Simulation summary

Within r2SCAN+U, Na2O6PuTl3 (space group C2/m, no. 12) is found to have a magnetic moment of 0.00 μ_B/atom.

Cl2FKMn (space group P4/mmm, no. 123) was studied in r2SCAN+U, where its magnetic moment equals 0.00 μ_B/atom.

Within r2SCAN, Y3Ir2In (space group P4/mmm) is found to have a magnetic moment of 0.00 μ_B/atom.

F6FeNa2Tl (space group R3, no. 146) was studied in r2SCAN+U, where its magnetic moment equals 0.00 μ_B/atom.

CrO4Pa (space group Pbcn, no. 60) was studied in r2SCAN+U, where its magnetic moment equals 0.00 μ_B/atom.

Within r2SCAN+U, Cl6KMgU (space group P-31c, no. 163) is found to have a magnetic moment of 0.33 μ_B/atom.

Within r2SCAN, Mg6Co2In (space group Immm) is found to have a magnetic moment of 0.28 μ_B/atom.

Li5IrO6 (space group C2/m) was studied in r2SCAN, where its magnetic moment equals 0.17 μ_B/atom.

ScSnSr (space group P4/nmm, no. 129) was studied in r2SCAN, where its magnetic moment equals 0.33 μ_B/atom.

GdKTe4 (space group P4/nbm, no. 125) was studied in r2SCAN+rVV10, where its magnetic moment equals 0.00 μ_B/atom.

As3Mn2 (space group C2/m, no. 12) was studied in r2SCAN, where its magnetic moment equals 1.24 μ_B/atom.

Within r2SCAN, HfPd2Zn3 (space group P4mm) is found to have a magnetic moment of 0.08 μ_B/atom.

Mg3Sc12Zr (space group P4/mmm, no. 123) was studied in r2SCAN, where its magnetic moment equals 0.00 μ_B/atom.

CaK2O12Pu3 (space group P-1, no. 2) was studied in r2SCAN+U, where its magnetic moment equals 0.00 μ_B/atom.

Within r2SCAN, C6Cr21Fe2 (space group Fm-3m, no. 225) is found to have a magnetic moment of 0.00 μ_B/atom.

AuNi6Zn2 (space group C2/m, no. 12) was studied in r2SCAN, where its magnetic moment equals 0.28 μ_B/atom.